Q: What does rev-vdW-DF2//r2SCAN+rVV10 give for the reaction Hf(acac)2* + 2 F* → Hf vacancy + HfF2(acac)2(g) at a top Hf atom (originally bonded to 6 F) on HfF4 (-111) surface (1.78 nm² surface cell) (remark: not checked against measurements)?
A: The desorption energy of the etch product is 2.98 eV.

Task: estimate the rev-vdW-DF2//r2SCAN+rVV10 result for the reaction Al(dmae)3* → Al vacancy + Al(dmae)3(g) (dmae = 2-dimethylaminoethoxide) at a top Al atom (originally bonded to 3 O and 3 F) on fluorinated α-Al2O3(0001) with 15.3×10¹⁴ F/cm² (1.37 nm² surface cell) (remark: not checked against measurements; a state may be metastable; crowded by its periodic images).
Answer: desorption energy of the etch product 2.66 eV

Q: What does RPBE//r2SCAN+rVV10 give for the reaction Zr(SCH3)4* + 4 H* (on O) → Zr vacancy holding 4 H + Zr(SCH3)4(g) at a top Zr atom (originally bonded to 6 O) on bare m-ZrO2(-111) surface (1.33 nm² surface cell) (remark: not checked against measurements; a state may be metastable)?
A: The desorption energy of the etch product is 1.69 eV.

Q: What does r2SCAN+rVV10 give for the reaction Ga(CO)* + 3 F* → Ga vacancy + GaF3(CO)(g) at a top Ga atom (originally bonded to 5 F) on (01-12) GaF3 at the fivefold site (2.01 nm² surface cell) (remark: not checked against measurements)?
A: The desorption energy of the etch product is 5.14 eV.

Task: estimate the ωB97M-V//r2SCAN+rVV10 result for the reaction Sc(N2H4)* + 3 F* → Sc vacancy + ScF3(N2H4)(g) at a top Sc atom (originally bonded to 5 F) on (100) ScF3 at the fivefold site (1.62 nm² surface cell) (remark: not checked against measurements; includes a rearrangement of the surface; the vacancy's form may be peculiar to r2SCAN+rVV10).
Answer: desorption energy of the etch product 5.99 eV

Task: estimate the rev-vdW-DF2//r2SCAN+rVV10 result for the reaction Al(NH3)* + 3 F* → Al vacancy + AlF3(NH3)(g) at a top Al atom (originally bonded to 5 F) on a-AlF3 (1.39 nm² surface cell) (remark: not checked against measurements; a state may be metastable; one site of one small amorphous model).
Answer: desorption energy of the etch product 3.29 eV